{"formula": "Al2AsSb", "sg": "No. 115", "xc": "PBEsol", "K0 [GPa]": 62}
{"formula": "Ga4Al2P3As3", "sg": "No. 8", "xc": "PET-OMat-S (machine-learned potential)", "formation energy [eV atom⁻¹]": -0.42}
{"formula": "B4Ge", "sg": "No. 166", "xc": "MACE-MPA-0 (machine-learned potential)", "frequency of the lowest Γ-point optical mode (negative values denote imaginary frequencies) [cm-1]": -105.0}
{"formula": "NaLiTa2O6", "sg": "R32", "xc": "MACE-MPA-0 (machine-learned potential)", "remark": "without LO-TO splitting", "top zone-centre optical mode [cm-1]": 919}
{"formula": "ScGeBi3S7", "sg": "P3m1", "xc": "r2SCAN+rVV10", "density ρ [g cm⁻³]": 5.577, "average nearest-neighbor distance [Å]": 2.681, "unit-cell edge length a [Å]": 3.915, "cell length c [Å]": 21.74, "mean radius of the first coordination shell around the sulfur site [Å]": 2.777}
{"formula": "10H-silicon carbide", "sg": "No. 156", "case": "+2.4% biaxial strain in the (0001) plane", "experiment": "unstrained SiC (3C, F-43m): smallest direct gap 6.0 eV (298 K)", "xc": "r²SCAN", "calculated min. direct gap [eV]": 3.499}
{"formula": "cesium rubidium iodide (Cs5RbI6)", "sg": "No. 10", "xc": "PBE", "remark": "without LO-TO splitting", "top zone-centre optical mode [cm-1]": 69}
{"formula": "CaMn2P2", "sg": "P-3m1", "case": "spins ferromagnetic", "xc": "AM05", "electronic density of states near the Fermi level (within about 0.4 eV) [states/eV per atom]": 0.742, "DOS spin polarization near EF [%]": -2.67, "maximum atom-resolved spin moment [μB]": 1.594}